Crystal	Theory	Electronic DOS in a window of about ±0.4 eV centered on the Fermi energy [states/eV per atom]
beta-W-type InNb<sub>3</sub>	optB88-vdW	1.333